crystal, space group, system, method, remark, result, expt.
C10H6O6, #15, at 3 GPa, HSE06+D3(BJ), -, theoretical min. direct gap 3.220 eV; direction-averaged hole mass m_h (harmonic mean) 1.998 m₀, -
PbSnTeSe, #25, "-1.5% uniaxial strain along [100], other dimensions held", vdW-DF, doubtful: the gap is so narrow that the bands may be crossed or inverted, theoretical min. direct gap 0.128 eV, -
Ba4PBiO, #107, -, ωB97X, -, theoretical min. direct gap 5.295 eV, -
α-quartz germania, #152, -3% uniaxial strain along [0001], MGGAC, -, theoretical min. direct gap 4.849 eV, "unstrained GeO2 (hexagonal, quartz type, P3121): band gap = 6.6 eV"
CsKCa2P2, #99, -, DFT-r2SCAN, -, theoretical min. direct gap 2.059 eV, -
Cu4Al2InBS8, #5, +1% biaxial strain in the (001) plane, SCAN, -, theoretical min. direct gap 1.691 eV, -
Pb2Mg2SSe3, #156, -, GLLB-SC, -, theoretical min. direct gap 2.848 eV, -
Ag2CdSiSe2Te2, #42, +1% biaxial strain in the (001) plane, DFT-HSE06, -, theoretical min. direct gap 1.014 eV; ΔE vs. the undeformed cell 0.786 meV/atom; mean in-plane stress (negative in compression) 0.479 GPa, -
Pb2MgMoO6, #12, -, DFT-PBEsol, -, theoretical min. direct gap 1.886 eV, -
CCl4, C2/c, at 8 GPa, rVV10, -, theoretical min. direct gap 3.828 eV, -
Cu4ZnCdSn2S8, #5, "+2% biaxial strain in the (001) plane, other dimensions held", DFT-HSE06, -, theoretical min. direct gap 1.289 eV; ΔE vs. the undeformed cell 7.777 meV/atom; mean in-plane stress (negative in compression) 2.915 GPa, -
Mg2PbZnS4, P3m1, on the lattice of Mg2HgZnS4, DFT-HSE06, -, theoretical min. direct gap 2.479 eV; direction-averaged hole mass m_h (harmonic mean) 1.235 m₀, -
Sr6CTeCl6, P4/mmm, -, r²SCAN0, doubtful, theoretical min. direct gap 0.578 eV, -
In3Al2Ga2N2As5, Cm, -, DFT-HSE06, -, theoretical min. direct gap 0.286 eV, -
SrCaMg4O6, #12, -, DFT-PBEsol, -, theoretical min. direct gap 3.289 eV, -
C20H12N4S4, #15, -, DFT (LDA), -, theoretical min. direct gap 1.211 eV, -
HfSSe, #12, at 3 GPa, HSE06+D3(BJ), -, theoretical min. direct gap 1.198 eV, -
Xe (xenon), #194, -, HSE06+D3, -, theoretical min. direct gap 7.381 eV, "Xe (fcc, Fm-3m): band gap = 9.3 eV"
Ba4Ca2SnGeTe8, C2/m, +4.5% shear strain between [001] and [010], mTASK, -, theoretical min. direct gap 2.275 eV, -
C14H18Br2N2Pd, #2, at 6 GPa, HSE06+D3(BJ), -, theoretical min. direct gap 3.957 eV, -
RbCdSbCl6, #149, "+2.4% biaxial strain in the (0001) plane, other dimensions held", BLYP, -, theoretical min. direct gap 3.499 eV, -
Mg2SnCdSe4, #12, -, DFT-HSE06, -, theoretical min. direct gap 2.143 eV, -
CuInTe2 (copper indium telluride), #31, +3% biaxial strain in the (001) plane, DFT-HSE06, -, theoretical min. direct gap 0.438 eV; ΔE vs. the undeformed cell 8.940 meV/atom; mean in-plane stress (negative in compression) 1.514 GPa, "unstrained CuInTe2 (chalcopyrite, I-42d): band gap = 0.98 eV"
LiCd2GaTe4, #82, -, DFT-HSE06, -, theoretical min. direct gap 1.847 eV; direction-averaged hole mass m_h (harmonic mean) 0.306 m₀, -